| Formula | Space group | Functional | Remark | Magnetic moment [μB per atom] |
|---|---|---|---|---|
| orthorhombic B2C2Ti | Pnnm | r2SCAN | - | 0.00 |
| monoclinic GaO6V2 | Cm | r2SCAN+U | the magnetic order is undecided | 0.11 |
| Sr2LaScO5 | C2 | r2SCAN | - | 0.00 |
| distorted infinite-layer CaFeO2 | - | r2SCAN+U | - | 0.00 |
| monoclinic Cr3NiO6 | P2_1 | r2SCAN+U | - | 0.60 |
| orthorhombic Ag3BaGaSe4 | I222 | r2SCAN | - | 0.00 |
| AlF3 | P42/mnm | r2SCAN | - | 0.00 |
| cubic MoN4Zn4 | P-43m | r2SCAN | - | 0.00 |
| monoclinic Cu2NiO5Zn | P2/m | r2SCAN+U | the magnetic order is undecided | 0.06 |
| rhombohedral thallium(III) selenide | R-3m | r2SCAN+rVV10 | - | 0.00 |
| Zr5NiPb3 | P63/mcm | r2SCAN | - | 0.00 |
| tetragonal Rh2Sb3Y3 | I4/mmm | r2SCAN | - | 0.00 |
| tetragonal BeCu2O4 | I4_1/amd | r2SCAN | - | 0.00 |
| orthorhombic GdN4NbSi | Pna2_1 | r2SCAN+rVV10 | the magnetic order is undecided | 0.00 |
| hexagonal Fe3Ga2Hf3Si | P-62m | r2SCAN | - | 0.00 |
| triclinic Al2FeTa | P1 | r2SCAN | - | 0.22 |
| trigonal Ca14I14Li6P6S | P-3 | r2SCAN | - | 0.00 |
| orthorhombic MoP2Ru3 | Pmc2_1 | r2SCAN | - | 0.00 |
| hexagonal AlCOSc | P6_3mc | r2SCAN | - | 0.00 |
| rhombohedral AlNSn | R-3m | r2SCAN+rVV10 | - | 0.00 |
| trigonal CaCuLiS2 | P3m1 | r2SCAN | - | 0.00 |
| trigonal CoN2Ti | P3m1 | r2SCAN | - | 0.00 |
| orthorhombic N4Nb2Ni | Pmc2_1 | r2SCAN | - | 0.00 |
| Ruddlesden–Popper O7Sr3Ti2 | I4/mmm | r2SCAN | - | 0.00 |